First-principles data

[RPBE//rev-vdW-DF2] H* on Ru(0001) with 5.9 pre-adsorbed NH* per nm², simulation cell of 1.02 nm² in the surface plane (remark: the same calculation in rev-vdW-DF2 missed its lab check on clean surfaces): formation energy (against H2(g)) = -0.44 eV, change in adsorption energy from the clean surface (positive if weaker) = 0.03 eV
[HSE06 ΔSCF on r2SCAN+rVV10 geometries] pristine am-InGaZnO4 surface, C atom (in C2H6N; bonded to 3 H and N; one of 2 alike) of reacted ZrCp(NMe2)3 (split into C9H17N2Zr (on O and Zn) and C2H6N (on Ga)), adsorbed at an areal density of 0.86/nm² (remark: its lab check passed, but had no case like this; one small patch, and a learned potential made the glass; other products may be lower): core-level C 1s binding energy (from the vacuum level of the adsorbate-free surface, calibrated to one measured line) = 291.17 eV
[LAK on r2SCAN geometries] non-crystalline In–Ga–Zn oxide with [In]:[Ga]:[Zn] = 2:1:3, O atom (bonded to 1 In, 1 Ga and 1 Zn; 3.19 Å from the defect) at an O vacancy (charge +2; the missing O was bonded to 2 In, 1 Ga and 1 Zn; nearest metals In at 2.2 Å, Ga at 2.3 Å, In at 2.3 Å, Zn at 2.9 Å and Zn at 3.4 Å) (remark: such values missed their lab check; a learned potential made the glass; includes a lasting rearrangement of the glass): quadrupole coupling C_Q of ¹⁷O = 3.43 MHz
[scalar-relativistic r2SCAN] an isolated pair of neutral P and Cr atoms, lowest electronic state found, spin-unrestricted: expectation value of S² (0.2 Å apart) = 0.77, expectation value of S² (0.25 Å apart) = 0.80, expectation value of S² (0.3 Å apart) = 0.75, expectation value of S² (0.35 Å apart) = 0.75, expectation value of S² (0.4 Å apart) = 0.75, expectation value of S² (0.45 Å apart) = 0.76
[PBEsol (partly with r2SCAN force constants) + T-matrix and Boltzmann transport] zinc-blende GaAs in F-43m, interstitial Zn, charge +2, no free-carrier scattering (remark: the same calculation in r2SCAN missed its lab check on dopants that give free carriers; the defect's scattering is probably a little low): threshold defect concentration (lowering the lattice thermal conductivity at 300 K by 10%) = 8.8e+18 cm⁻³, threshold defect concentration (lowering the lattice thermal conductivity at 300 K by 50%) = 1.7e+20 cm⁻³
[B2GP-PLYP-D3(BJ)//ωB97X-D3(BJ)] gaseous Ga(OH2)⁻, triplet, in loosely held pieces, anion of: aquagallium (remark: the singlet is spin-contaminated, so the true gap is probably about twice this): electronic energy of the singlet relative to the triplet = 0.16 eV
[transition-state theory on rev-vdW-DF2//r2SCAN+rVV10] bare TiN(100) slab, reaction IiPr → C9H15N2* + H* (by C-H scission, with the H going to the surface's N; IiPr = 1,3-diisopropylimidazol-2-ylidene), in-plane cell area 1.16 nm², pressure of the gas 10 Pa (remark: this method missed its lab check on sticking probabilities; crowded by its periodic images; the product can fall back, so it assumes a further step that takes 1 s; with estimated vibrations): log10 of the net rate per site in s⁻¹, ignoring competing reactions (150 °C) = -10.3, log10 of the net rate per site in s⁻¹, ignoring competing reactions (250 °C) = -8.6, log10 of the net rate per site in s⁻¹, ignoring competing reactions (350 °C) = -9.0, log10 of the net rate per site in s⁻¹, ignoring competing reactions (450 °C) = -9.8
[r²SCAN] Al-Li compound Al3Li in Pm-3m, cubic, missing Li atom (v_{Li}): relaxation volume (216-site supercell) = -5.2 Å³, distance from the vacant site to the nearest Al atom = 2.79 Å
[rev-vdW-DF2//r2SCAN+rVV10] hexafluorobutadiene adsorbed on bare Cu2O(111), undissociated, 0.81 molecules/nm² (remark: not checked against measurements; the surface is metastable, as it has a lower form; a bond of the surface opens): adsorption energy (negative if bound) = -1.94 eV
[r²SCAN] amorphous In-Ga-Zn oxide (In:Ga:Zn = 1:3:6), O atom (bonded to 1 Ga and 3 Zn; 3.86 Å from the defect) at an O vacancy holding one H (charge -1; as H on metal; the missing O was bonded to 1 In, 1 Ga and 1 Zn; nearest metals Ga at 2.1 Å, Zn at 2.3 Å, Zn at 3.1 Å, In at 3.4 Å and Zn at 3.5 Å) (remark: such values missed their lab check; a learned potential made the glass; it may ionize in a larger cell; metals trap two of the electrons, and in HSE06 such forms are almost never as stable as charge +1): quadrupole coupling C_Q of ¹⁷O = -0.87 MHz, field-gradient asymmetry η = 0.79
[r²SCAN] non-crystalline In–Ga–Zn oxide with [In]:[Ga]:[Zn] = 4:1:1, O atom (neighbours In at 2.06 Å (which has 4 O), Ga at 2.14 Å (5 O), In at 2.19 Å (5 O), Zn at 2.28 Å (5 O); 2.59 Å from the defect) at an O vacancy (charge +2; the missing O was bonded to 3 In and 1 Ga; nearest metals In at 2.2 Å, In at 2.4 Å, Ga at 2.6 Å, In at 2.8 Å and In at 3.8 Å) (remark: such values missed their lab check; a learned potential made the glass; the sign means little, as η is near 1): quadrupole coupling C_Q of ¹⁷O = 3.88 MHz, field-gradient asymmetry η = 0.95
[one-shot HSE06 on r2SCAN+rVV10 orbitals and geometries] freestanding (101)-oriented Hf0.5Zr0.5O2 thin film 8 cation layers thick, cut from the ferroelectric orthorhombic Pca2_1 phase, polar axis c, Hf and Zr in alternate planes, with 1 × (O²⁻ added on the positive face and O²⁻ taken off on the negative face) per 37 Å² cell (remark: not checked against measurements; includes the effect of the field from its faces' net charge; it may have no barrier to the lower form; only metastable): excess energy per surface area (mean of both faces, relative to the crystal) = 1.990 J/m², energy relative to the bulk monoclinic (P21/c) phase = 637.6 meV per cation, energy change from the bare film (per pair of charges put on the faces, negative if favorable) = 0.860 eV
[r2SCAN-D4//ωB97X-D3(BJ)] reaction SbOCl(g) + e⁻ → SbO⁺(g) + Cl⁻(g) + e⁻ (remark: not checked against measurements): thermochemical threshold energy at 0 K = 8.12 eV
[LAK on r2SCAN geometries] non-crystalline In–Ga–Zn oxide with [In]:[Ga]:[Zn] = 1:1:2, O atom (bonded to 1 Ga and 2 Zn; 3.44 Å from the defect) at an O vacancy holding one H (charge -1; as H on metal; the missing O was bonded to 2 Ga and 1 Zn; nearest metals In at 1.8 Å, Zn at 2.1 Å, Ga at 2.7 Å, In at 3.0 Å and Ga at 3.1 Å) (remark: such values missed their lab check; a learned potential made the glass; it may ionize in a larger cell; metals trap two of the electrons, and in HSE06 such forms are almost never as stable as charge +1): quadrupole coupling C_Q of ¹⁷O = 5.26 MHz
[ωB97M-V//ωB97X-D3(BJ)] V(O)H⁻(g) → VH(g) + O⁻(g) (remark: not checked against measurements; unsure, as CCSD(T) disagrees): dissociation energy at 0 K = 5.90 eV
[HSE06 on r2SCAN geometries] indium zinc oxide (amorphous, 1 In per 3 Zn), Zn atom (bonded to 4 O at 1.98 to 2.03 Å), defect-free quenched configuration #2 (remark: such values missed their lab check; a learned potential made the glass): quadrupole coupling C_Q of ⁶⁷Zn = 16.8 MHz
[detailed balance with unit sticking on rev-vdW-DF2] MoOCl on Si-terminated hexagonal MoSi2(10-11) (remark: this method missed its lab check on binding energies): log10 of the desorption rate constant in s⁻¹ (200 °C) = -38.0, log10 of the desorption rate constant in s⁻¹ (300 °C) = -28.0, log10 of the desorption rate constant in s⁻¹ (400 °C) = -21.1
[transition-state theory on HSE06-D3(BJ)//r2SCAN+rVV10] a-TiO2 (4.1 OH/nm²), reaction [C4H9O3P]H* + MoCl5 → [C4H9O3P]MoCl4* + HCl at a full inhibitor layer of butylphosphonic acid (bound by BuPO3H2 + OH* → PC4H10O3* + H2O; 3.4 per nm²), in-plane cell area 1.46 nm², pressure of the gas 10 Pa (remark: not checked against measurements; from a constrained structure, not a true saddle; one patch of a glass that a learned potential made; the products lie above the transition state; with estimated vibrations): log10 of the net rate per site in s⁻¹, ignoring competing reactions (250 °C) = -0.2, log10 of the net rate per site in s⁻¹, ignoring competing reactions (400 °C) = 0.0, log10 of the net rate per site in s⁻¹, ignoring competing reactions (550 °C) = -0.1
[r2SCAN+rVV10//rev-vdW-DF2] Langmuir–Hinshelwood step SiH4* + Br* → SiH3* + HBr* on the (110) surface of Mo precovered with 6.2 Br per nm², simulation cell of 1.12 nm² in the surface plane (remark: the same calculation in rev-vdW-DF2 missed its lab check on clean surfaces' barriers; an adsorbed state may be short-lived; the barrier may be too high, as the path starts above the reactants' lowest state; only an estimate, as no saddle converged; further bonds break past the saddle): reverse activation barrier from the separately adsorbed products = 0.72 eV
[DD-RSH-CAM] InAl7N8 in Cm, Zn on In's site, an ordered alloy (remark: a charge may not be stable; a lower state may be missing; this method missed its lab check on levels): zero phonon line (electron capture at charge 0) = 3.81 eV, relaxation energy (electron capture at charge 0) = 0.84 eV, mean phonon energy (electron capture at charge 0) = 67 meV, lower bound on the Huang Rhys factor (electron capture at charge 0) = 12.5, classical barrier to nonradiative capture (electron capture at charge 0) = 2.62 eV, emission peak if radiative (electron capture at charge 0) = 2.97 eV
[harmonic transition-state theory on r2SCAN+rVV10//rev-vdW-DF2] cleavage of hydrogen from surface-bound CH2NCH, with CH2NC and H both staying adsorbed, on NiSi2(111) terminated by silicon (remark: the same calculation in rev-vdW-DF2 missed its lab check on barriers): log10 of the backward rate constant in s⁻¹ (300 °C, per site at unit coverages) = 4.7
[LC-ωPBE-D3(BJ)/SMD//B3LYP-D4] aqueous cleavage of the Si-Si bond of SiH2(OH)-SiH2PH2 (a cluster model of phosphorus-doped silicon) by HF2⁻, 1 M etchant, 3 more waters treated explicitly, associative channel (remark: this method missed its lab check; in ωB97M-V/SMD it lies below a neighboring minimum, so is no barrier from that side): Gibbs energy of the third transition state relative to the separated reactants (3 H transfers, 25 °C) = 66.9 kJ/mol
[RPBE ΔSCF on r2SCAN+rVV10 geometries] (2×2) phase of fcc-site O on Ir(111) at 1/4 ML coverage, Cl atom (bonded to B) of intact adsorbed BCl3, adsorbed at an areal density of 0.98/nm² (remark: not checked against measurements; partly dissociated, with a bond stretched by over 18%; a bond of the surface opens): core-level Cl 2p3/2 binding-energy shift (relative to Cl bonded to B in gaseous BCl3, after adding the adsorbate-free surface's work function) = -2.74 eV
[r2SCAN+rVV10] dimer-reconstructed Si(100)-(2×1) surface with each dimer atom capped by one F, etch step (*Si)2SiF2 + F2(g) → (*Si)SiF3 + *SiF (F2 breaking the Si-Si back bond; once the site has reacted with 1 F2), lateral cell area of 1.18 nm² (remark: not checked against measurements): reaction energy (from the separated reactants to the product) = -7.54 eV, reaction energy (from the separated reactants to the product, at the best site found) = -7.90 eV